Simulation summary

compound & case & theory & restoring force on the nitrogen atom at t = 50.73 fs [eV/Å] & restoring force on the nitrogen atom at t = 67.12 fs [eV/Å] & restoring force on the nitrogen atom at t = 87.45 fs [eV/Å] \\
\hline
GaN(0001), with H on three in four of the top Ga atoms & recoil ejection of N from the surface, kick along the outward normal to the N atom, which has 4 N-Ga bonds to the surface and lies 2.31 Å below the highest atom, 1.05 nm² cell at 0 K, one trajectory after a recoil of 11.93 eV & r2SCAN molecular dynamics & 0.71 & 0.50 & 0.18 \\